First-principles data

Formula; System; Method; Remark; Result
buckled-dimer p(2×2) phase of the clean (100) face of silicon; BCl3 adsorbed, 1.18 nm² supercell; transition-state theory on HSE06-D3(BJ)//r2SCAN+rVV10; not checked against measurements; "Arrhenius activation energy of molecular desorption (250 °C) 1.07 eV; log10 of the rate constant of molecular desorption in s⁻¹ (150 °C) 3.7; log10 of the rate constant of molecular desorption in s⁻¹ (250 °C) 6.1; log10 of the rate constant of molecular desorption in s⁻¹ (350 °C) 7.7; log10 of the rate constant of molecular desorption in s⁻¹ (450 °C) 8.9"
(0001) surface of β-Si3N4 with 6.0 OH and 6.0 NH groups per square nanometre; aniline adsorbed, 1.50 nm² supercell; transition-state theory on rev-vdW-DF2//r2SCAN+rVV10; "not checked against measurements; the slab has a lower form"; "Arrhenius activation energy of molecular desorption (250 °C) 0.58 eV; log10 of the rate constant of molecular desorption in s⁻¹ (150 °C) 10.1; log10 of the rate constant of molecular desorption in s⁻¹ (250 °C) 11.5; log10 of the rate constant of molecular desorption in s⁻¹ (350 °C) 12.4; log10 of the rate constant of molecular desorption in s⁻¹ (450 °C) 13.0"
a-HfO2 (6.7 OH/nm²); MoCl5 adsorbed, 1.19 nm² supercell; transition-state theory on ωB97M-V//r2SCAN+rVV10; "not checked against measurements; includes a rearrangement of the surface; one patch of a glass that a learned potential made"; "Arrhenius activation energy of molecular desorption (250 °C) 3.01 eV; log10 of the rate constant of molecular desorption in s⁻¹ (150 °C) -17.9; log10 of the rate constant of molecular desorption in s⁻¹ (250 °C) -11.0; log10 of the rate constant of molecular desorption in s⁻¹ (350 °C) -6.4; log10 of the rate constant of molecular desorption in s⁻¹ (450 °C) -3.0"
Cu2O(100) with a bridging OH density of 5.6 nm⁻², as a model of the native oxide on Cu; tricarbonyl(trimethylenemethane)ruthenium adsorbed, 1.43 nm² supercell; transition-state theory on r2SCAN+rVV10; not checked against measurements; "Arrhenius activation energy of molecular desorption (250 °C) 0.61 eV; log10 of the prefactor of molecular desorption in s⁻¹ (250 °C) 16.9; log10 of the rate constant of molecular desorption in s⁻¹ (150 °C) 9.7; log10 of the rate constant of molecular desorption in s⁻¹ (250 °C) 11.1; log10 of the rate constant of molecular desorption in s⁻¹ (350 °C) 12.0; log10 of the rate constant of molecular desorption in s⁻¹ (450 °C) 12.7"
a-Al2O3 (F coverage: 7.2 nm⁻²); "MoO2Cl2 adsorbed on a full inhibitor layer of aniline (bound by aniline → aniline*; 0.9 per nm²), 1.11 nm² supercell"; transition-state theory on rev-vdW-DF2//r2SCAN+rVV10; "not checked against measurements; one patch of a glass that a learned potential made; the slab has a lower form; with estimated vibrations"; "Arrhenius activation energy of molecular desorption (400 °C) 0.68 eV; log10 of the rate constant of molecular desorption in s⁻¹ (250 °C) 10.6; log10 of the rate constant of molecular desorption in s⁻¹ (400 °C) 12.1; log10 of the rate constant of molecular desorption in s⁻¹ (550 °C) 13.0"
clean (111) surface of copper; "RuO4 adsorbed on a full inhibitor layer of 1-hexyne (bound by BuCCH → C6H9* + ½ H2; 6.1 per nm²), less one molecule per cell,, 1.48 nm² supercell"; transition-state theory on r2SCAN+rVV10; "not checked against measurements; the inhibitors move aside, over an unknown barrier; with estimated vibrations"; "Arrhenius activation energy of molecular desorption (250 °C) 3.68 eV; log10 of the prefactor of molecular desorption in s⁻¹ (250 °C) 17.0; log10 of the rate constant of molecular desorption in s⁻¹ (150 °C) -26.8; log10 of the rate constant of molecular desorption in s⁻¹ (250 °C) -18.4; log10 of the rate constant of molecular desorption in s⁻¹ (350 °C) -12.7"
clean (110) surface of molybdenum; "MoCl5 adsorbed on a full inhibitor layer of trimethoxy(phenyl)silane (bound by SiPh(OMe)3 → SiC9H13O3* + ½ H2; 1.3 per nm²), 1.54 nm² supercell"; transition-state theory on r2SCAN+rVV10; "not checked against measurements; with estimated vibrations"; "Arrhenius activation energy of molecular desorption (400 °C) 4.09 eV; log10 of the prefactor of molecular desorption in s⁻¹ (400 °C) 18.1; log10 of the rate constant of molecular desorption in s⁻¹ (250 °C) -21.4; log10 of the rate constant of molecular desorption in s⁻¹ (400 °C) -12.6; log10 of the rate constant of molecular desorption in s⁻¹ (550 °C) -7.0"
bare W(110); "ZrCl4 adsorbed on a full inhibitor layer of aniline (bound by aniline → C6H6N* + ½ H2; 2.0 per nm²), less one molecule per cell,, 1.48 nm² cell"; transition-state theory on rev-vdW-DF2//r2SCAN+rVV10; "not checked against measurements; with estimated vibrations"; "Arrhenius activation energy of molecular desorption (250 °C) 3.34 eV; log10 of the rate constant of molecular desorption in s⁻¹ (150 °C) -22.1; log10 of the rate constant of molecular desorption in s⁻¹ (250 °C) -14.5; log10 of the rate constant of molecular desorption in s⁻¹ (350 °C) -9.3"
amorphous SiO2 with 4.1 OH per nm²; GeCl4 adsorbed, 1.45 nm² cell; transition-state theory on HSE06-D3(BJ)//r2SCAN+rVV10; "not checked against measurements; one patch of a glass that a learned potential made; the reference surface relaxed to a lower form; the slab has a lower form"; "Arrhenius activation energy of molecular desorption (250 °C) 0.66 eV; log10 of the rate constant of molecular desorption in s⁻¹ (150 °C) 8.0; log10 of the rate constant of molecular desorption in s⁻¹ (250 °C) 9.6; log10 of the rate constant of molecular desorption in s⁻¹ (350 °C) 10.6; log10 of the rate constant of molecular desorption in s⁻¹ (450 °C) 11.3"
bare TiN(100); "bis(ethylcyclopentadienyl)ruthenium adsorbed on a full inhibitor layer of trimethoxy(phenyl)silane (bound by SiPh(OMe)3 → SiC8H11O2* + CH3O*; 1.1 per nm²), less one molecule per cell,, 1.78 nm² cell"; transition-state theory on r2SCAN+rVV10; "not checked against measurements; with estimated vibrations"; "Arrhenius activation energy of molecular desorption (250 °C) 1.15 eV; log10 of the prefactor of molecular desorption in s⁻¹ (250 °C) 18.2; log10 of the rate constant of molecular desorption in s⁻¹ (150 °C) 4.5; log10 of the rate constant of molecular desorption in s⁻¹ (250 °C) 7.1; log10 of the rate constant of molecular desorption in s⁻¹ (350 °C) 8.9"
clean (0001) surface of ruthenium; benzenethiol adsorbed, 1.01 nm² supercell; transition-state theory on rev-vdW-DF2//r2SCAN+rVV10; this method missed its lab check on desorption; "Arrhenius activation energy of molecular desorption (250 °C) 3.19 eV; log10 of the rate constant of molecular desorption in s⁻¹ (150 °C) -18.5; log10 of the rate constant of molecular desorption in s⁻¹ (250 °C) -11.2; log10 of the rate constant of molecular desorption in s⁻¹ (350 °C) -6.3; log10 of the rate constant of molecular desorption in s⁻¹ (450 °C) -2.8"